Computed values

formula  system  theory  remark  total Bader charge of the atoms that came from the gas (at the transition state) [e]  total Bader charge of the atoms that came from the gas (with the products adsorbed) [e]
(101)-oriented α-cristobalite SiO<sub>2</sub> with 4.9 single surface silanol groups per square nanometer  etch step (*O)3SiF + CF4(g) → (*O)2SiF2 + *OCF3 (CF4 breaking the Si-O back bond), lateral cell size: 1.63 nm²  r2SCAN+rVV10  charges from the smooth valence density  -0.08  -0.28